Simulation summary

Q: What does PBE+D3(BJ) give for BiSbSe3 (R3m) (-1% uniaxial strain along [11-20])?
A: The strain averaged over the two transverse directions is 0.328 %.

Task: estimate the GGA-PBEsol result for beta-Pt<sub>2</sub>Si (-1.5% uniaxial strain along [1-100]).
Answer: strain averaged over the two transverse directions 0.746 %

Q: What does GGA-PBE give for In3GaSb4 (R3m) (+1.5% uniaxial strain along [0001])?
A: The strain averaged over the two transverse directions is -0.330 %.

Task: estimate the GGA-PBE result for tetragonal BaNi2As2 (I4/mmm) (+2% uniaxial strain along [001]).
Answer: strain averaged over the two transverse directions -0.719 %

Q: What does PBE+D3(BJ) give for W<sub>3</sub>MoS<sub>7</sub>Se (No. 156) (-1.5% uniaxial strain along [1-100])?
A: The strain averaged over the two transverse directions is 0.261 %.

Q: What does GGA-PBEsol give for KNaGa<sub>2</sub>Te<sub>4</sub> (No. 97) (+1% uniaxial strain along [110])?
A: The strain averaged over the two transverse directions is -0.186 %.

Task: estimate the GGA-PBEsol result for ScBi2GaO6 (R3) (-0.5% uniaxial strain along [0001]).
Answer: strain averaged over the two transverse directions 0.084 %

Q: What does GGA-PBEsol give for MgZnO<sub>2</sub> (No. 123) (-1.5% uniaxial strain along [110])?
A: The strain averaged over the two transverse directions is 0.483 %.

Task: estimate the LDA result for SrAgAs (No. 194) (+1.2% uniaxial strain along [1-100]).
Answer: strain averaged over the two transverse directions -0.369 %

Task: estimate the GGA-PBEsol result for GaAl<sub>2</sub>Sb<sub>3</sub> (No. 119) (+0.5% uniaxial strain along [001]).
Answer: strain averaged over the two transverse directions -0.164 %

Q: What does GGA-PBE give for Li<sub>3</sub>Fe<sub>3</sub>NbO<sub>8</sub> (No. 166) (+0.75% uniaxial strain along [0001])?
A: The strain averaged over the two transverse directions is -0.089 %.

Q: What does GGA-PBEsol give for Sr2RuNbO6 (P4/mmm) (-1% uniaxial strain along [001])?
A: The strain averaged over the two transverse directions is 0.270 %.

Task: estimate the r²SCAN result for SrHfO<sub>3</sub> (No. 127) (-0.75% uniaxial strain along [110]).
Answer: strain averaged over the two transverse directions 0.128 %

Q: What does GGA-PBEsol give for LaNi<sub>3</sub> (No. 166) (+2% uniaxial strain along [1-100])?
A: The strain averaged over the two transverse directions is -0.696 %.

Task: estimate the GGA-PBE result for Mg<sub>3</sub>Zn<sub>2</sub>O<sub>5</sub> (No. 166) (-1.5% uniaxial strain along [0001]).
Answer: strain averaged over the two transverse directions 0.332 %

Task: estimate the GGA-PBEsol result for Zr<sub>3</sub>Al<sub>3</sub>C<sub>5</sub> (No. 194) (+1% uniaxial strain along [0001]).
Answer: strain averaged over the two transverse directions -0.175 %